First-principles data

* full-Heusler FeCo2Ga, Sn replacing Co, 1/16 substitution: r²SCAN+rVV10 density of states within about 0.4 eV of the Fermi level 0.336 states/eV per atom, spin polarisation near the Fermi level -4.86 %, net spin moment of the cell 43.39 μB, largest spin moment on one atom 3.055 μB
* Ba2Ag4BiAs3 (space group P-4m2), neutral Kr interstitial, 30-site supercell, all Δμ = 0 relative to the elemental phases: r²SCAN (remark: doubtful) defect formation energy 3.90 eV
* GaAl2Te3 (space group C2/m), ultrathin sheet, 1-layer-thick film: r²SCAN+D3(BJ) mean distance to the nearest neighbour 2.574 Å, height between the outermost atoms 5.479 Å, lattice constant a 4.088 Å, lattice constant b 23.75 Å
* InAl2As2Sb (space group I-4m2): r²SCAN+D4+SOC hole mass (harmonic mean over directions) 0.169 m_e
* EuH2C2O6 (space group Amm2), Si substituting for C (site 1 of 3), 1 in 8: r²SCAN substitution energy -1.04 eV
* Ca2LaNi (space group P4mm): HSE theoretical band gap 0.00 eV
* RhPdAgIn (110) surface (space group F-43m), 4.5 Å slab: r²SCAN work function 4.64 eV
* Ti3AuC (space group Cmcm), neutral Au vacancy, supercell size: 30 atoms: r²SCAN density of states within about 0.4 eV of the Fermi level 0.724 states/eV per atom
* MoRu2Ni2 (110) surface (space group I4mm), 3.7 Å slab: HSE work function 4.66 eV
* IrPTe (001) surface (space group P213), 12.0 Å slab: HISS electron affinity 4.39 eV
* IrAsTe (space group Pmn21), neutral Ir-on-Te antisite, 24-atom cell, from the pure elements: vdW-DF-cx (remark: doubtful: it includes the strain energy of another functional's geometry) defect formation energy 3.06 eV
* Hf4C2SiGe (space group P-6m2), neutral Hf vacancy (site 2 of 2), supercell size: 32 atoms: r²SCAN density of states within about 0.4 eV of the Fermi level 0.285 states/eV per atom
* CaAuZn3 (100) surface (space group I4mm), 4.1 Å slab: HSE (remark: doubtful) density of states within about 0.2 eV of the Fermi level 0.395 states/eV per atom
* Pd2Si (dipalladium silicide) (space group P31m), Li replacing Si (site 2 of 2), 1/9 substitution: AM05 (remark: doubtful: it includes the strain energy of another functional's geometry) substitution energy 1.32 eV
* Ba6Au2Al (100) surface (space group Fmmm), 8.5 Å slab: LDA density of states within about 0.2 eV of the Fermi level 1.060 states/eV per atom
* HfGe3Si2N8 (space group C2/m), C substituting for N (next to 1 Ge, 1 Hf and 2 Si), 1 in 16: HSE (remark: doubtful: it includes the strain energy of another functional's geometry) substitution energy 3.46 eV